GaAlIn4Se6, free-standing 2D crystal; PBE (remark: doubtful: it includes the strain energy of another functional's geometry); mixing energy relative to isostructural In2GaSe3 and In2AlSe3 sheets 0.709 meV per atom